We ran r2SCAN on La2ScGe2 [P4/mbm] and found that its magnetic moment at the La site is 0.05 μB and its magnetic moment at the Sc site is 0.20 μB.
When NpPu₂F₁₁ [Ibam] is calculated with r2SCAN+U, the magnetic moment at the Np site is 2.67 μB and the magnetic moment at the Pu site is 3.94 μB.
When K₂YUS₄ [P2/m] is calculated with r2SCAN+rVV10, the magnetic moment at the Y site is 0.04 μB and the magnetic moment at the U site is 2.50 μB.
When Ni₂Rh₉Cu [P4/mmm] is calculated with r2SCAN, the magnetic moment at the Ni site is 1.07 μB and the magnetic moment at the Cu site is 0.16 μB.